compound; space group; theory; calculated band gap E_g [eV]
YGa₂AlN₄; #25; SCAN0; 3.8